{"compound": "orthorhombic CdBeS2", "space_group": "Pna2_1", "method": "r²SCAN+rVV10", "bulk modulus [GPa]": 79}
{"compound": "HgCd4S5", "space_group": "R3m", "method": "r²SCAN+rVV10", "lattice thermal conductivity along a at 300 K by the Boltzmann equation in r2SCAN [W/(m K)]": 2.30, "lattice thermal conductivity along b at 300 K by the Boltzmann equation in r2SCAN [W/(m K)]": 2.30, "lattice thermal conductivity along c at 300 K by the Boltzmann equation in r2SCAN [W/(m K)]": 0.73, "free path beyond which half of the heat is carried at 300 K by the Boltzmann equation in r2SCAN [nm]": 10.7, "mean lattice thermal conductivity with one isotope of each element at 300 K by the Boltzmann equation in r2SCAN [W/(m K)]": 1.82, "share of the heat-carrying phonons' scattering that is by four-phonon collisions at 300 K by the Boltzmann equation in r2SCAN [%]": 34.1}
{"compound": "monoclinic CaLaMnWO6", "space_group": "Pc", "method": "r²SCAN+U", "theoretical least direct gap [eV]": 1.59}
{"compound": "1:2 ordered perovskite barium zinc tantalate", "method": "Boltzmann equation in r²SCAN", "share of the lattice thermal conductivity that is tunnelling between modes at 300 K by the Boltzmann equation in r2SCAN [%]": 9.93, "ratio of the best direction's lattice thermal conductivity to the worst's at 300 K by the Boltzmann equation in r2SCAN": 1.21, "lattice thermal conductivity in its worst direction at 300 K by the Boltzmann equation in r2SCAN [W/(m K)]": 4.17, "mean width of the phonons, as a share of their frequency, at 300 K by the Boltzmann equation in r2SCAN [%]": 1.91, "mean lattice thermal conductivity in r2SCAN at 300 K [W/(m K)]": 4.75, "observed": "thermal conductivity = 3.9 W/(m K) (complex perovskite, ceramic)"}